Calculated properties

* GaCd2LiSe3S (space group No. 8): HSE06 (remark: doubtful: it includes the strain energy of another functional's geometry) LiCd2GaS4–LiCd2GaSe4 mixing energy (I-42m endmembers as reference) 3.091 meV per atom
* ordered Ta0.5Nb0.5Zn3 (space group No. 25): HSE06 atomic volume 16.0 Å³ per atom
* AgYBaS2Se (space group No. 63), arsenic replacing selenium (As(Se)), sublattice concentration 1/6: vdW-DF2 (remark: doubtful: the moment doesn't fit the electron count, so bands are partly filled on this k-mesh) total magnetic moment per cell 0.646 Bohr magnetons, maximum site-projected spin moment 0.253 Bohr magnetons
* Pt3NiV2Si6 (space group No. 42): r²SCAN net magnetization 0.16 μB/atom
* pyrite-type MgO2, beryllium replacing oxygen (Be(O)), Be doping level: 12.5%: HSE06 lattice constant a 4.984 angstrom, mean dopant–nearest-neighbour distance 1.377 angstrom, relative change in mean atomic volume 9.382 %
* AgNiPt2 (space group No. 166): r²SCAN lattice constant a 2.766 angstrom, c-axis length 26.78 angstrom, density 15.63 g/cm^3, average nearest-neighbor distance ⟨dNN⟩ 2.633 angstrom, shortest interatomic distance 2.588 angstrom
* VAgK2Cl6 (space group No. 164), (10-10) surface, 5.9 Å thick layer: r²SCAN maximum site-projected spin moment 1.844 Bohr magnetons
* SnSi5 (space group No. 156), neutral tin vacancy (V(Sn)) (site 1 of 2), 36-atom simulation cell: r²SCAN mean outward relaxation of the nearest neighbours around the defect -0.651 angstrom, maximum host-atom displacement 0.706 angstrom
* Sn4AuPt (space group No. 123), (101) surface, 11.4 Å thick layer: PET-MAD-S 1.6 (machine-learned potential) γ_surf 0.53 J/m^2
* GaAlIn2Ni12 (space group No. 139): PBEsol net magnetization 0.17 μB/atom
* In2RhS4 (space group No. 74), neutral indium interstitial (In(i)), 28-atom simulation cell: r²SCAN maximum host-atom displacement 2.024 angstrom
* B2 UAs, (110) surface, 14.6 Å thick layer: HSEsol WF 3.86 eV